Simulation summary

When L10 PtV (+3% biaxial strain in the (100) plane) is calculated with DFT-HSE06, the calculated bandgap energy is 0.00 eV.